First-principles data

Crystal	Symmetry	System	Theory	Longest center-to-vertex distance in the Ti coordination polyhedron [angstrom]	ΔV/V [%]
Ti$_{2}$HgCl$_{4}$	C2/m	under 0.5 GPa pressure	r²SCAN+D3(BJ)	2.771	-2.845